rhombohedral BaB2HfO6 (space group R-3), -1% uniaxial strain parallel to [11-20]
functional: DFT-r2SCAN
remark: without LO-TO splitting
highest zone-center phonon: 1271 cm⁻¹

Nb2WMo (space group P4/mmm)
functional: r2SCAN+SOC
density of states within about 0.2 eV of the Fermi level: 0.595 states/eV per atom
mean Fermi velocity: 7.354 10⁵ m/s

tetragonal SrCa2Si (space group P4/mmm)
functional: DFT-PBEsol
formation energy: -0.2 eV per atom

monoclinic TlSbCl6 (space group C2/m)
functional: DFT (LDA)
electron effective mass: 1.16 electron masses

orthorhombic NaTlSSe (space group I212121)
functional: GW (G0W0@HSE06)
calculated smallest direct gap: 2.279 eV

tetragonal AgNi2Ga (space group P4/mmm)
functional: DFT-PBEsol
volume: 13 Å³ per atom

orthorhombic SrPdH4 (space group Immm)
functional: r2SCAN+rVV10
electron effective mass: 0.47 electron masses

trigonal GaSnO3 (space group P-31m)
functional: DFT (LDA)
remark: doubtful: it includes the strain energy of another functional's geometry
formation energy: -1.9 eV per atom